First-principles data

[DFT-HSE06] monoclinic Hg2Zn3MgTe6 (C2), +1.6% biaxial strain in (001), no Poisson relaxation: computed energy gap = 1.32 eV
[DFT (LDA)] rhombohedral SrBaF2 (R-3m), fixed BaCaF2 cell: computed energy gap = 0.00 eV
[DFT (LDA)] trigonal TaZrTiSe6 (P3m1), -1.5% equibiaxial strain in (0001): computed energy gap = 0.00 eV
[DFT-r2SCAN] tetragonal LaTeSe2O (P4/nmm), +2.25% equibiaxial strain in (001): computed energy gap = 0.00 eV
[DFT-HSE06] MnP-type molybdenum monoarsenide, -2% equibiaxial strain in (001): computed energy gap = 0.00 eV
[DFT-PBEsol] monoclinic InAlZr4 (Pm): computed energy gap = 0.00 eV
[DFT (LDA)] tetragonal LiCu3Au4 (I4/mmm): computed energy gap = 0.00 eV
[DFT-r2SCAN] rhombohedral Zn3Hg2Se4Te (R3m), under an applied pressure of 4 GPa: computed energy gap = 0.24 eV
[DD-RSH-CAM] C10H11NTe (P-1), at 1 GPa: computed energy gap = 4.83 eV
[DD-r2SCANH] C8H4N2S2 (P21/c), at 2 GPa: computed energy gap = 4.47 eV
[rMS-RPBEl] monoclinic MoV2Te6 (C2/m), -0.75% strain applied along the [100] axis: computed energy gap = 0.00 eV
[DFT-HSE06] tetragonal Ru5Nb3Ti2 (P4/mmm), +4.5% shear deformation between [001] and [110]: computed energy gap = 0.00 eV